Task: estimate the hybrid DFT (HSE06) result for a N–vacancy defect pair (NO–VO) in zircon-type ZrSiO₄ (charge 0, spin 1/2, about Cs symmetry, nucleus: Zr with 6 O at 2.07 to 2.27 Å and 1 N at 2.12 Å, 3.06 Å from the atom with the most spin) (remark: this charge is never the stable one; the isotropic part is numerically unsure by about 3 MHz; the isotropic part lacks core polarization).
Answer: ⁹¹Zr isotropic hyperfine coupling constant 13.0 MHz

Task: estimate the DD-PBE0 on HSE06 geometries result for a Sc–H defect pair (Sc(Hf)–Hᵢ) in ZrHfO₄ (Pc, #7) (polar orthorhombic phase, Hf and Zr in alternate (001) planes, charge +1, spin 1/2, about C1 symmetry, nucleus: Zr with 7 O at 2.02 to 2.28 Å, 2.28 Å from the atom with the most spin) (remark: the isotropic part is numerically unsure by about 3 MHz; the isotropic part lacks core polarization).
Answer: ⁹¹Zr isotropic hyperfine coupling constant 7.38 MHz

Q: What does hybrid DFT (HSE06) give for a Ca–Cl defect pair (CaZr–ClO) in monoclinic ZrO₂ (P2₁/c, #14) (charge 0, spin 1/2, on the O site with 3 Zr at a mean 2.09 Å, about C1 symmetry, nucleus: Zr with 7 O at 2.06 to 2.24 Å, 2.22 Å from the atom with the most spin) (remark: this charge is never the stable one; the isotropic part is numerically unsure by about 3 MHz; the isotropic part lacks core polarization)?
A: The ⁹¹Zr isotropic hyperfine coupling constant is 8.70 MHz.

Task: estimate the DD-PBE0 on HSE06 geometries result for a Zr–F defect pair (Zr(Si)–Fᵢ) in quartz (SiO₂) (P3₂21, #154) (charge 0, spin 1/2, about C1 symmetry, nucleus: Zr with 4 O at 1.91 to 2.16 Å and 1 F at 2.07 Å, part of the defect, 2.16 Å from the atom with the most spin) (remark: the isotropic part is numerically unsure by about 3 MHz; the isotropic part lacks core polarization).
Answer: ⁹¹Zr isotropic hyperfine coupling constant 16.2 MHz

Task: estimate the DD-PBE0 on HSE06 geometries result for Zr on Hf's site next to interstitial O in HfO2 (Pca21) (charge -1, spin 1/2, about C1 symmetry, nucleus: Zr with 8 O at 2.05 to 2.32 Å, part of the defect, 4.3 Å from the atom with the most spin) (remark: this charge is never the stable one; the isotropic part is numerically unsure by about 3 MHz; the electron may be partly the host's own; the isotropic part lacks core polarization).
Answer: ⁹¹Zr isotropic hyperfine coupling constant -8.73 MHz

Q: What does DD-PBE0 on HSE06 geometries give for a Zr–H defect pair (Zr(Al)–Hᵢ) in α-Al₂O₃ (R3̄c, #167) (charge -1, spin 1/2, about C1 symmetry, nucleus: Zr with 1 H at 1.77 Å and 6 O at 2.07 to 2.22 Å, part of the defect and with the most spin) (remark: hardly checked against measurements for such a metal; much of the isotropic part may be the PAW potential's error; the isotropic part is numerically unsure by about 3 MHz; the orbital term is left out, and may be large; the isotropic part lacks core polarization)?
A: The ⁹¹Zr isotropic hyperfine coupling constant is 161 MHz.

Task: estimate the DD-PBE0 on HSE06 geometries result for Zr on the Al site (ZrAl) in w-AlN (charge 0, spin 1/2, about Cs symmetry, nucleus: Zr with 5 N at 2.06 to 2.74 Å, part of the defect and with the most spin) (remark: hardly checked against measurements for such a metal; much of the isotropic part may be the PAW potential's error; the isotropic part is numerically unsure by about 3 MHz; the orbital term is left out, and may be large; the isotropic part lacks core polarization).
Answer: ⁹¹Zr isotropic hyperfine coupling constant 98.2 MHz